Within LAK on r²SCAN geometries, an O atom (bonded to 3 Ga; 3.66 Å from the defect) at an O vacancy (charge +2; the missing O was bonded to 3 Ga; nearest metals Ga at 1.9 Å, Ga at 2.2 Å, Ga at 2.9 Å, Ga at 3.0 Å and Ga at 3.2 Å) in amorphous Ga2O3 (remark: such values missed their lab check; a learned potential made the glass; includes a lasting rearrangement of the glass) is found to have a nuclear quadrupole coupling constant C_Q of ¹⁷O of 4.70 MHz.